Ge1 O3 Ti1 [R3̄] by r²SCAN with independent particles and HSE06's gap, where absorption reaches 1 per μm (remark: by direct transitions alone, 0.48 eV above the indirect gap) → photon energy at which absorption reaches 1 per μm 2.47 eV
YPd2Cd [Fm-3m] by r²SCAN → formation energy -0.75 eV per atom
MAX-phase V₂GaC by r²SCAN → resistivity at 300 K of a square wire 8 nm wide in r2SCAN 26.8 μΩ cm
Cu1 S1 [P3̄m1] by r²SCAN → magnetic moment 0.00 μB per atom
La1 Se2 Tl1 [P6₃/mmc] by r²SCAN+rVV10 → density-of-states mass of the electrons 3.35 mₑ, electron mass in the lightest direction 1.12 mₑ, electron mass in the heaviest direction 2.21 mₑ, electrons' distance to the next band at their edge 0.06 eV, density-of-states mass of the holes 0.39 mₑ, hole mass in the lightest direction 0.27 mₑ
Sr2Cu2Br [P-6m2] by r²SCAN → volume 27.2 Å³ per atom
LiSnSb2 [R-3m] by r²SCAN → volume 25.2 Å³ per atom
Br6 Gd1 Sb1 [R3] by r²SCAN+rVV10 (remark: the magnetic order is undecided) → largest atomic moment 6.97 μB, magnetisation 0.30 T, lead of parallel spins over the best other order 0.0 meV per magnetic atom